Computed values

formula & space group & case & method & remark & result \\
\hline
Ga1 N4 P1 Zn2 & I4̄ & point defect Eu(Zn), 2c position, (x, y, z) = (0, 0.5, 0.25) & r2SCAN with HSE06 band edges & - & number of unpaired electrons (q = +1) 6; number of unpaired electrons (q = 0) 7 \\
Nd4 O7 Pd1 & P1̄ & (31̄0) surface plane, terminated by O over Nd₃O₅ (out of Nd₆Pd₂O₁₀), Nd and O, from the bulk band edges & r2SCAN meta-GGA & 4f levels left out & conduction band minimum below the vacuum level 3.15 eV \\
CaFeGe2O6 & C2/c & - & r2SCAN+U & - & atomic volume 12.2 A^3/atom \\
rock-salt RbCl & - & Schottky-type pair of vacancies & RPA+ on r2SCAN's orbitals & - & formation energy for non-interacting defects with full formal charges 2.37 eV \\
Ga1 Pt1 Zr1 & P6̄2c & point defect V(Pt)⁰, 2b site (0, 0, 0.25), under Pt-rich conditions & r2SCAN meta-GGA & - & formation enthalpy 2.98 eV \\
double perovskite Ba₂CoWO₆ & - & (111) surface plane, terminated by a half-occupied layer of Co over BaO₃ & r2SCAN+U & - & surface energy 1.04 J/m² \\
F2 O6 P2 Pu1 & C2/m & - & r2SCAN+rVV10 & - & monolayer electron affinity 6.23 eV; single-layer total magnetization 4 μB per formula unit; overall nucleus-to-nucleus thickness of the 2D sheet 6.09 Å; center-to-center distance between adjacent layers in the bulk 5.45 Å; shortest interlayer contact 2.98 Å \\
ordered GeTe₀.₂₅Se₀.₇₅ & R3m & (112̄0) surface plane, terminated by a half-occupied layer of Ge₂Se₂ over Ge₂TeSe, from the bulk band edges & r2SCAN+rVV10 & - & ionisation energy 4.47 eV \\
Ag3SbS4 & I-42m & (001) surface, ending in half a plane of Ag over 2 S & r2SCAN meta-GGA & - & azimuthally averaged tensile surface stress 0.2 N/m \\
ZnS & - & Sb migration by the interstitial mechanism, zinc-blende, charge -1 & RPA+ on r2SCAN's orbitals & In r2SCAN a form with the displaced host atom further from the guest, or the host further rearranged, lies up to 0.2 eV below the lowest compact form; this method missed its lab check & activation energy for 3D migration 0.46 eV \\
Be8 Na6 O11 & P1̄ & (100) surface plane, terminated by 2 Be over Be, from the bulk band edges & r2SCAN meta-GGA & - & ionisation energy 5.20 eV \\
Ca4 Ge1 Se5 & I4 & (100) surface plane, terminated by a half-occupied layer of GeSe over CaSe, from the bulk band edges & r2SCAN+rVV10 & - & conduction band minimum below the vacuum level 2.54 eV \\
Al2 Sb1 Y5 & I4/mcm & (110) surface plane, terminated by a half-occupied layer of Y over Y₂Sb₂ and, on the other side, terminated by a half-occupied layer of Y over Al & r2SCAN meta-GGA & - & surface energy averaged over both terminations 1.19 J/m²; average isotropic surface stress (positive = tensile) 1.0 N/m \\
Bi12GeO20 & I23 & Bi vacancy & r2SCAN with HSE06 band edges & further charges may be stable & number of unpaired electrons (q = +2) 1; number of unpaired electrons (q = +1) 2; number of unpaired electrons (q = -3) 0.00 \\
Au2(Se2O5)(SeO3)2 & C2/c & Au vacancy, site 4c at 0.25 0.25 0, in equilibrium with the phases into which the crystal would decompose & r2SCAN with HSE06 band edges & further charges may be stable & formation energy at the VBM for charge state +3 2.29 eV; formation energy at the VBM for charge state +2 1.72 eV; formation energy at the VBM for charge state +1 2.34 eV; formation energy at the VBM for charge state 0 3.88 eV; formation energy at the VBM for charge state -1 5.25 eV; formation energy at the VBM for charge state -2 7.57 eV \\
Zr5Ge0.75Ga2.25 & P63/mcm & random alloy & r2SCAN meta-GGA & - & mixing energy -10.2 meV/atom; regular solution parameter Ω -0.144 eV per shared site; spin magnetisation per atom 0.05 μB per atom; density 6.84 g/cc; excess volume over the linear Vegard interpolation between end members -0.2 % \\